DFT results

1. the gas-phase dissociative electron attachment e⁻ + SiH3(iBu) → SiH2(iBu)⁻ + H: CCSD(T)//ωB97X-D3(BJ) (remark: not checked against measurements) thermochemical threshold energy at 0 K 2.65 eV
2. gas-phase dissociative electron attachment e⁻ + CoCl2(NMe3) → CoCl2⁻ + NMe3: PBE0-D3(BJ)//ωB97X-D3(BJ) (remark: not checked against measurements) thermochemical threshold energy at 0 K -1.12 eV
3. the gas-phase dissociative ionization e⁻ + Ru(CO)5 → Ru(CO)4 + CO⁺ + 2 e⁻: r2SCAN-D4//ωB97X-D3(BJ) (remark: not checked against measurements) thermochemical threshold energy at 0 K 15.33 eV
4. gas-phase dissociative electron attachment e⁻ + WF6(NHMe2) → WF5(NHMe2) + F⁻: B2GP-PLYP-D3(BJ)//ωB97X-D3(BJ) (remark: not checked against measurements) thermochemical threshold energy at 0 K 0.53 eV
5. gas-phase dissociative electron attachment e⁻ + IrH(chd) → Ir(chd)⁻ + H, chd: 1,3-cyclohexadiene: r2SCAN-D4//ωB97X-D3(BJ) (remark: not checked against measurements) thermochemical threshold energy at 0 K 2.99 eV
6. the gas-phase dissociative ionization e⁻ + Hf(NCO)4 → Hf(NCO)3⁺ + NCO + 2 e⁻: B2GP-PLYP-D3(BJ)//ωB97X-D3(BJ) (remark: not checked against measurements) thermochemical threshold energy at 0 K 12.89 eV
7. the gas-phase dissociative electron attachment e⁻ + LuMe2 → LuMe + CH3⁻: ωB97M-V//ωB97X-D3(BJ) (remark: not checked against measurements) thermochemical threshold energy at 0 K 2.00 eV
8. gas-phase reaction e + V(O)H → VO + H⁺ + 2e: CCSD(T)//ωB97X-D3(BJ) (remark: not checked against measurements; some of this molecule's thresholds have a large triples correction) thermochemical threshold energy at 0 K 16.11 eV
9. the gas-phase dissociative ionization e⁻ + i-C3F7I → CF3CFICF2⁺ + F + 2 e⁻, parent molecule: heptafluoro-2-iodopropane: PBE0-D3(BJ)//ωB97X-D3(BJ) thermochemical threshold energy at 0 K 13.28 eV
10. gas-phase dissociative electron attachment e⁻ + Zn(OH)(dmap) → Zn(dmap) + OH⁻, dmap: 1-dimethylamino-2-propoxo: ωB97M-V//ωB97X-D3(BJ) (remark: not checked against measurements) thermochemical threshold energy at 0 K 2.63 eV
11. GaCl2⁺ + NC4H8 + 2e⁻ channel in electron ionization of gas-phase GaCl2(NC4H8), ligand: pyrrolidino: PBE0-D3(BJ)//ωB97X-D3(BJ) (remark: not checked against measurements) thermochemical threshold energy at 0 K 11.11 eV
12. gas-phase dissociative ionization e⁻ + nHexNH2 → CH3CH2CH2CH2CH2⁺ (rearranged) + CH2NH2 + 2 e⁻, parent molecule: hexylamine: CCSD(T)//ωB97X-D3(BJ) thermochemical threshold energy at 0 K 10.46 eV
13. gas-phase dissociative electron attachment e⁻ + NiMe → Ni + CH3⁻: B2GP-PLYP-D3(BJ)//ωB97X-D3(BJ) (remark: not checked against measurements; the double hybrid and the other functionals disagree; spin-contaminated) thermochemical threshold energy at 0 K 1.68 eV
14. the gas-phase dissociative electron attachment e⁻ + CF2=CFCH=CH2 → CH2CHCCF2 + F⁻, parent molecule: 1,1,2-trifluoro-1,3-butadiene: PBE0-D3(BJ)//ωB97X-D3(BJ) (remark: not checked against measurements) thermochemical threshold energy at 0 K 1.49 eV
15. gas-phase dissociative electron attachment e⁻ + BH2(SMe) → BH(SMe) + H⁻: PBE0-D3(BJ)//ωB97X-D3(BJ) (remark: not checked against measurements) thermochemical threshold energy at 0 K 3.64 eV
16. AgCl⁺ + CO + 2e⁻ channel in electron ionization of gas-phase AgCl(CO): PBE0-D3(BJ)//ωB97X-D3(BJ) (remark: not checked against measurements) thermochemical threshold energy at 0 K 11.07 eV
17. MnBr(CO)⁺ + CO + 2e⁻ channel in electron ionization of gas-phase MnBr(CO)2: B2GP-PLYP-D3(BJ)//ωB97X-D3(BJ) (remark: not checked against measurements; spin-contaminated) thermochemical threshold energy at 0 K 7.50 eV
18. the gas-phase dissociative electron attachment e⁻ + GaH2F → GaHF + H⁻: CCSD(T)//ωB97X-D3(BJ) (remark: not checked against measurements) thermochemical threshold energy at 0 K 2.65 eV
19. gas-phase negative ion formation via e⁻ + MoOBr4 → MoBr4⁻ + O: B2GP-PLYP-D3(BJ)//ωB97X-D3(BJ) (remark: not checked against measurements) thermochemical threshold energy at 0 K 2.32 eV
20. the gas-phase dissociative ionization e⁻ + TeO2Cl2 → TeO2Cl⁺ (rearranged) + Cl + 2 e⁻: ωB97M-V//ωB97X-D3(BJ) (remark: not checked against measurements) thermochemical threshold energy at 0 K 11.62 eV
21. gas-phase dissociative ionization e⁻ + Hf(MeCp)(NMe2)3 → Hf(NMe2)3 + MeCp⁺ + 2 e⁻: r2SCAN-D4//ωB97X-D3(BJ) (remark: not checked against measurements; a ground state's spin is unsure) thermochemical threshold energy at 0 K 11.88 eV
22. the gas-phase dissociative electron attachment e⁻ + TaCl4I → TaCl3I⁻ + Cl: r2SCAN-D4//ωB97X-D3(BJ) (remark: not checked against measurements) thermochemical threshold energy at 0 K 1.81 eV
23. gas-phase ion-pair dissociation e⁻ + SiOBr → SiBr⁺ + O⁻ + e⁻: ωB97M-V//ωB97X-D3(BJ) (remark: not checked against measurements) thermochemical threshold energy at 0 K 11.20 eV
24. gas-phase reaction e + RuCl2(OH) → RuCl(OH) + Cl⁺ + 2e: PBE0-D3(BJ)//ωB97X-D3(BJ) (remark: not checked against measurements; a ground state's spin is unsure) thermochemical threshold energy at 0 K 15.67 eV
25. gas-phase reaction e + CI2 → CI + I⁺ + 2e: CCSD(T)//ωB97X-D3(BJ) thermochemical threshold energy at 0 K 12.30 eV
26. gas-phase negative ion formation via e⁻ + SiCl2(NH2) → SiCl(NH2)⁻ + Cl: ωB97M-V//ωB97X-D3(BJ) (remark: not checked against measurements) thermochemical threshold energy at 0 K 2.51 eV
27. gas-phase ion-pair formation e⁻ + Ge(O)Me2 → Ge(O)Me⁻ + CH3⁺ + e⁻: B2GP-PLYP-D3(BJ)//ωB97X-D3(BJ) (remark: not checked against measurements) thermochemical threshold energy at 0 K 10.56 eV
28. gas-phase dissociative electron attachment e⁻ + Ir(hfac)(CO) → Ir(CO) + hfac⁻, hfac: hexafluoroacetylacetonato: PBE0-D3(BJ)//ωB97X-D3(BJ) (remark: not checked against measurements) thermochemical threshold energy at 0 K -0.24 eV
29. the gas-phase dissociative electron attachment e⁻ + InMe(acac) → In(acac) + CH3⁻, acac: acetylacetonato: B2GP-PLYP-D3(BJ)//ωB97X-D3(BJ) (remark: not checked against measurements) thermochemical threshold energy at 0 K 0.66 eV
30. dissociative electron attachment to gas-phase GeFBr yielding F⁻ and GeBr: B2GP-PLYP-D3(BJ)//ωB97X-D3(BJ) (remark: not checked against measurements) thermochemical threshold energy at 0 K 2.00 eV
31. reaction BaH(g) + e⁻ → Ba⁺(g) + H⁻(g) + e⁻: CCSD(T)//ωB97X-D3(BJ) (remark: not checked against measurements) thermochemical threshold energy at 0 K 6.43 eV
32. the gas-phase ion-pair formation e⁻ + NCl2 → NCl⁺ + Cl⁻ + e⁻: B2GP-PLYP-D3(BJ)//ωB97X-D3(BJ) (remark: not checked against measurements) thermochemical threshold energy at 0 K 9.18 eV